First-principles data

At the DFT (r2SCAN) level, Sc2In3 in Fdd2 shows a ΔHf of -0.45 eV/atom.
At the DFT (r2SCAN) level, LaSc2Ge4 in Immm shows a ΔHf of -0.79 eV/atom.
According to DFT (r2SCAN), BaCuScS3 in Cmcm has a ΔHf of -1.89 eV/atom.
According to DFT (r2SCAN), Ti2MnFeIr2Ga2 in P-4m2 has a ΔHf of -0.61 eV/atom.
According to DFT (r2SCAN), Y2ZrPd3Al3 in Amm2 has a ΔHf of -0.85 eV/atom.
At the r2SCAN+U level, BaLaNiNbO6 in P1 shows a ΔHf of -3.01 eV/atom.
According to DFT (r2SCAN), TaV6Mo5 in Cmmm has a ΔHf of -0.10 eV/atom.
According to r2SCAN+rVV10, C14H11NO in P21 has a ΔHf of -0.01 eV/atom.
According to DFT (r2SCAN), Pd9Bi2Sb in P4/mmm has a ΔHf of -0.26 eV/atom.
At the DFT (r2SCAN) level, Zr2FeAg in P4/mmm shows a ΔHf of -0.05 eV/atom.
At the DFT (r2SCAN) level, ScNb3Sn2C2 in P3m1 shows a ΔHf of -0.58 eV/atom.
At the DFT (r2SCAN) level, Rb2CuRhCl6 in Fm-3m shows a ΔHf of -1.39 eV/atom.